Calculated properties

When the protonolysis reaction IrCl(CO)3(g) + H2O2(g) → Ir(OOH)(CO)3(g) + HCl(g) is calculated with ωB97M-V//ωB97X-D3(BJ), the Eckart tunneling factor at the highest transition state (100 °C) is 1, the Eckart tunneling factor at the highest transition state (200 °C) is 1, the Eckart tunneling factor at the highest transition state (300 °C) is 1 and the Eckart tunneling factor at the highest transition state (400 °C) is 1.
When the vapor-phase conversion of BBr(CH3)2 and Al(CH3)3 into B(CH3)3 and Al(CH3)2Br by exchange of ligands is calculated with ωB97M-V//ωB97X-D3(BJ), the Eckart tunneling factor at the highest transition state (100 °C) is 1, the Eckart tunneling factor at the highest transition state (200 °C) is 1, the Eckart tunneling factor at the highest transition state (300 °C) is 1 and the Eckart tunneling factor at the highest transition state (400 °C) is 1.